{"compound": "monoclinic HfO2", "space_group": "P21/c", "system": "Ti on Hf's site next to a vacancy of Hf, in the lowest form on its migration path", "method": "r2SCAN", "remark": "a rival form or path lies close; an unsure charge correction; not checked against measurements", "trace of the relaxation volume tensor for q = -4, EF at the VBM [Å^3]": 8.2, "V_rel (q = -4, EF = CBM) [Å^3]": 4.7}
{"compound": "W (110), bare", "system": "reaction Hf(NMe2)4 → C8H23HfN4* + H* (by C-H scission; Hf(NMe2)4 = tetrakis(dimethylamido)hafnium) at a full inhibitor layer of (dimethylamino)trimethylsilane (bound by SiMe3(NMe2) → SiC5H14N* + ½ H2; 2.0 per nm²), simulation cell cross-section 1.48 nm²", "method": "rev-vdW-DF2//r²SCAN+rVV10", "remark": "not checked against measurements; the inhibitors move aside, over an unknown barrier", "reaction energy from the separated reactants to the adsorbed products [eV]": -0.10}